Within r²SCAN, Ba2RhNbO6 in #225 is found to have a B0 of 176 GPa.